Computed values

Calculations on an O atom (neighbours Ga at 1.92 Å (which has 5 O), Zn at 1.97 Å (4 O), Zn at 2.06 Å (5 O), In at 2.18 Å (5 O)) in a-InGaZnO4 (defect-free, melt-quenched sample 8) with HSE06 ΔSCF on r2SCAN geometries (remark: not checked against measurements; a learned potential made the glass) yield an O 1s BE shift vs. mean O BE of the defect-free film of 0.05 eV.
With r2SCAN + Landauer transport, we obtain for the Cu/F/Cu sandwich with fcc (111) leads and an F coverage of 7.5 atoms/nm² (written from bottom to top, close-packed rows parallel, upper lead a twin of the lower) (remark: this method missed its lab check on sharp joins of pure metals; an idealized interface) a RA product of 1.11 fΩ m², a mean electron reflectance of 55.4 % and a Landauer conductance per unit area of 0.4979 ×10¹⁵ S/m².
With r2SCAN+rVV10, we obtain for the Co_4 cluster on α-cristobalite SiO2(101) with 4.9 Si-CH3 groups per nm² (minimum-energy configuration found, non-reacted with the surface) (remark: this method missed its lab check; an atom lies within the surface; rests on an intact structure that is metastable against reacting with the surface) a reaction energy for cluster(N) → cluster(N−1) + isolated adatom, all adsorbed of 2.40 eV.
With HSE06+rVV10 on r2SCAN+rVV10 geometries, we obtain for one Pd atom on free-standing monolayer 1T-HfS2 with two S vacancies, one in each face and as close as they can be (where it lands, in a periodic sheet of 46 atoms) a highest occupied eigenvalue aligned to the electrostatic vacuum potential on the atom's side of -5.00 eV and an E_LUMO − E_vac (atom side) of -4.69 eV.
With HSE06 on r2SCAN geometries, we obtain for an O atom (bonded to 2 In and 1 Ga; 3.12 Å from the defect) at an O vacancy holding one H (charge -1; as H on metal; the missing O was bonded to 3 In; nearest metals In at 1.5 Å, In at 2.2 Å, Ga at 2.5 Å, In at 2.7 Å and In at 3.5 Å) in amorphous InGaZnO_x (In/Ga/Zn molar ratio 3/1/2) (remark: such values missed their lab check; a learned potential made the glass; it may ionize in a larger cell; metals trap two of the electrons, and in HSE06 such forms are almost never as stable as charge +1; includes a lasting rearrangement of the glass) a C_Q (e²qQ/h) of ¹⁷O of 6.20 MHz.
With r2SCAN+rVV10, we obtain for pseudomorphic Zr on Hf(0001) (1 monolayer) (remark: the slab's magnetism may be an artefact) a work function, φ of 4.13 eV, a shortest adlayer–Hf(substrate) interatomic distance, first adlayer of 3.06 Å, a magnitude of the Hirshfeld spin population N↑ − N↓ per atom in the top layer of 0.98 Bohr magnetons and a d-band center of the top layer relative to the Fermi level of 1.47 eV.
With PBEsol + defect scattering theory, we obtain for off-center C_Si in cubic RuSi (space group Pm-3m, No. 221) (remark: not checked against measurements) a dρ_0/dc (c → 0) of 8.79 μΩ cm per at.%.
With RPBE on r2SCAN+rVV10 geometries, we obtain for one Ta atom on free-standing monolayer h-BN with a 21.8° tilt boundary of pentagons and heptagons, with N-N bonds (remark: not checked against measurements; a trap on the path costs more to leave; from below, a trap on the path costs more to leave) an energy barrier for penetration through the sheet from above, measured from the landing site of 1.02 eV and a crossing barrier from the lower face to the upper face, with the landed adatom as initial state of 1.37 eV.
Calculations on wurtzite-type AlN with boron substituted on 4.17% of the cation sites ((0001) growth plane, +3% biaxial strain, one quasi-random Al46B2N48 simulation cell, free of domain walls) with LDA (remark: the same calculation in r2SCAN+rVV10 missed its lab check) yield an effective piezoelectric coefficient d33,f of a clamped film along the film normal of 8.20 pm/V.
Calculations on the reaction RuCpEt(CO)2 → C9H9O2Ru* + H* (by C-H scission; RuCpEt(CO)2 = dicarbonyl(cyclopentadienyl)(ethyl)ruthenium) at a full inhibitor layer of aniline (bound by aniline → C6H6N* + ½ H2; 1.9 per nm²) on bare (0001) face of ruthenium (1.57 nm² supercell) with rev-vdW-DF2//r2SCAN+rVV10 (remark: not checked against measurements) yield a ΔE, separated reactants → adsorbed products of -1.55 eV.
With r2SCAN+rVV10, we obtain for lone Nb atom on a substrate-free pristine 1T-PtSe2 single layer (adatom at its binding site) a Nb Bader charge of 1.68 e, a m_Hirshfeld(Nb) of 0.60 Bohr magnetons, a total magnetization of 1 Bohr magnetons, a shortest Nb-Pt distance of 2.46 Å and a shortest Nb-Se distance of 2.48 Å.
Calculations on the reaction MoF6 → MoF5* + F* at a full inhibitor layer of aniline (bound by aniline → C6H6N* + ½ H2; 2.0 per nm²) on bare (110) face of tungsten (1.48 nm² surface unit cell, gas-phase pressure of 10 Pa) with transition-state theory on rev-vdW-DF2//r2SCAN+rVV10 (remark: not checked against measurements; an unconfirmed saddle; with estimated vibrations) yield an Arrhenius activation energy at 400 °C, relative to the adsorbed state of 0.36 eV, a log10(k/s⁻¹) from the adsorbed state at 400 °C of 10.5 and a log10 of the reaction probability per surface collision at 400 °C of 0.0.
Calculations on SiMe2(NMe2)2 adsorbed on β-Si3N4(0001) with 6.0 NH2 and 6.0 NH per nm² (undissociated, 0.67 molecules/nm²) with RPBE-D3//r2SCAN+rVV10 (remark: not checked against measurements) yield an adsorption energy, defined as E(adsorbate/surface) − E(surface) − E(free adsorbate) of -0.64 eV.
Calculations on the reaction F* + BuSH → SBu* + HF (BuSH = butanethiol) on non-crystalline HfO2 with an areal fluorine density of 6.7 atoms nm⁻² (1.19 nm² supercell) with HSE06-D3(BJ)//r2SCAN+rVV10 (remark: r2SCAN+rVV10 missed its lab check on barriers; one patch of a glass that a learned potential made; the slab has a lower form) yield an E_TS relative to the separated reactants of -0.13 eV.
Calculations on a single gas-phase pair of neutral Tc and Bi atoms (lowest-energy electronic state found) with scalar-relativistic r2SCAN yield a highest occupied orbital eigenvalue ε_H at 1.5 Å of -4.21 eV, a highest occupied orbital eigenvalue ε_H at 1.6 Å of -4.06 eV, a highest occupied orbital eigenvalue ε_H at 1.8 Å of -4.06 eV, a highest occupied orbital eigenvalue ε_H at 2 Å of -3.98 eV, a highest occupied orbital eigenvalue ε_H at 2.2 Å of -3.95 eV and a highest occupied orbital eigenvalue ε_H at 2.4 Å of -4.01 eV.
Calculations on the fragmentation of an isolated CuCl(NH2) molecule into CuCl⁻ and NH2 upon electron attachment with ωB97M-V//ωB97X-D3(BJ) (remark: not checked against measurements; the double hybrid and the other functionals disagree) yield a reaction threshold energy from thermochemistry at 0 K of 1.00 eV.